At the BEEF-vdW level, BiScO₂S in #99 shows a formation energy of -2.07 eV/atom.